{"formula": "amorphous SiO2 with 4.1 Si-CH3 per nm²", "case": "recoil ejection of H from the surface, kick along the outward normal to the H atom, which has 1 H-C bond to the surface and is outermost, 1.45 nm² cell at 0 K, one trajectory after a recoil of 5.086 eV", "xc": "r²SCAN molecular dynamics", "remark": "a learned potential made the glass", "H kinetic energy perpendicular to the surface at 1.83 fs [eV]": 3.49, "H kinetic energy perpendicular to the surface at 4.27 fs [eV]": 1.38, "H kinetic energy perpendicular to the surface at 8.17 fs [eV]": 0.41, "H kinetic energy perpendicular to the surface at 16.93 fs [eV]": 0.08, "H kinetic energy perpendicular to the surface at 31.77 fs [eV]": 0.07}
{"formula": "Si(100)-(2×1), with one H on each dimer atom, then modified (added HCl: 0.8 per nm²)", "case": "recoil ejection of H from the surface, kick along the outward normal to the H atom, which has 1 H-Si bond to the surface and lies 0.49 Å below the highest atom, 1.18 nm² cell at 0 K, one trajectory after a recoil of 3.693 eV", "xc": "r²SCAN molecular dynamics", "H kinetic energy perpendicular to the surface at 2.14 fs [eV]": 2.59, "H kinetic energy perpendicular to the surface at 4.95 fs [eV]": 1.17, "H kinetic energy perpendicular to the surface at 9.2 fs [eV]": 0.51, "H kinetic energy perpendicular to the surface at 15.28 fs [eV]": 0.25}